First-principles data

| formula | symmetry | system | method | remark | ionisation energy [eV] | lab value |
|---|---|---|---|---|---|---|
| NiWO$_{4}$ (nickel tungstate) | No. 14 | (010)-oriented surface, 7.0 Å thin film | HSE06 | - | 8.42 | - |
| La$_{2}$SeF$_{2}$Cl$_{2}$ | No. 166 | 2D slab, N = 2 layers | MS-PBEl | - | 6.79 | - |
| (11$\bar{2}$0)-oriented Sr$_{2}$CN$_{2}$F$_{2}$ surface | No. 164 | 4.0 Å thin film | r2SCAN | - | 4.70 | - |
| (100)-oriented In$_{4}$GaNAs$_{4}$ surface | No. 82 | 9.1 Å thin film | r2SCAN | - | 5.14 | - |
| In$_{2}$Ga$_{4}$Te$_{3}$S$_{3}$ | - | 2D slab | TASK | doubtful | 5.84 | - |
| ThP2S6 | P42/m | (101) surface, 11.3 Å film | TM | - | 6.41 | - |
| (10$\bar{1}$1)-oriented MgBe$_{2}$P$_{2}$ surface | No. 164 | 14.0 Å thin film | SOGGA | - | 4.12 | - |
| (100)-oriented Ga$_{2}$Al$_{3}$N$_{5}$ surface | No. 12 | 9.8 Å thin film | HSEsol | - | 5.32 | - |
| Pb$_{2}$CdI$_{6}$ | No. 162 | 2D slab, thickness 1 layer | LDA | - | 6.49 | - |
| BeGeN$_{2}$ | - | (110) thin film, approximately 7 Å thick, indexed in the ordered unit cell, with Mg on the outermost Be sites | HSE06 | - | 5.13 | - |
| SnNb2O6 | C2/c | (001) surface, 11.1 Å film | HSE03 | - | 7.13 | - |
| (11$\bar{2}$0)-oriented BaFeTeO$_{6}$ surface | No. 149 | 10.2 Å thin film | r2SCAN | - | 6.58 | - |
| (001)-oriented K$_{2}$SCl$_{6}$ surface | No. 12 | 11.1 Å thin film | HSE06 | - | 6.78 | - |
| (110)-oriented SrCaHgP$_{2}$ surface | No. 36 | 12.3 Å thin film | r2SCAN+D4 | - | 3.16 | - |
| ZnSe (zinc selenide) | No. 160 | (11$\bar{2}$0)-oriented surface, 8.0 Å thin film | HSEsol | - | 6.49 | ZnSe (F-43m): ionisation energy 6.82 eV (vacuum-cleaved surface) |
| (001)-oriented KCuS surface | No. 62 | 6.2 Å thin film | HSE06 | - | 4.07 | - |
| Zn3S2Te | P63mc | (10-10) surface, 3.4 Å film | HSE06 | - | 5.34 | - |
| InRhBr$_{6}$ | No. 5 | 2D slab, thickness 1 layer | r2SCAN+rVV10 | - | 6.90 | - |
| (11$\bar{2}$0)-oriented KIrSe$_{2}$ surface | No. 166 | 9.7 Å thin film | r2SCAN | - | 3.63 | - |
| (100)-oriented K$_{2}$HgGeSe$_{4}$ surface | No. 121 | 15.9 Å thin film | BLYP | - | 5.00 | - |
| SrO$_{2}$ (strontium peroxide) | - | (100) thin film, roughly 10 angstroms thick | PBEsol | - | 4.04 | - |
| LaH$_{2}$I | No. 166 | 2D slab, N = 2 layers | HSE06+D3 | - | 6.49 | - |
| (100)-oriented BaSr$_{2}$RhO$_{5}$ surface | No. 71 | 5.7 Å thin film | HSE06 | - | 4.09 | - |
| (110)-oriented SrPS$_{4}$ surface | No. 2 | 10.8 Å thin film | PBEsol | - | 6.04 | - |
| (100)-oriented RbNaZnS$_{2}$ surface | No. 15 | 10.1 Å thin film | r2SCAN | - | 4.97 | - |
| (010)-oriented brookite titanium dioxide surface | - | 4.6 Å thin film | HSE06 | - | 9.15 | TiO2 (anatase, I41/amd): ionisation energy 7.3 eV (valence band maximum relative to vacuum) |
| (11$\bar{2}$0)-oriented MgHg$_{3}$SeTe$_{3}$ surface | No. 160 | 4.5 Å thin film | r2SCAN | - | 5.50 | - |
| (100)-oriented PbBiO$_{2}$F surface | No. 11 | 12.3 Å thin film | PBEsol | - | 5.40 | - |
| (11$\bar{2}$0)-oriented KNaTeBr$_{6}$ surface | No. 149 | 11.0 Å thin film | HISS | - | 7.22 | - |
| (11$\bar{2}$0)-oriented FrZnBi surface | No. 187 | 11.7 Å thin film | PBEsol | - | 3.46 | - |
| (11$\bar{2}$0)-oriented BaMgAsH surface | No. 156 | 6.8 Å thin film | HISS | - | 4.60 | - |
| Ag2HgGeS2Te2 | Fmm2 | (110) surface, 12.0 Å film | HSE12 | doubtful: this k-mesh is coarse for a metal | 6.06 | - |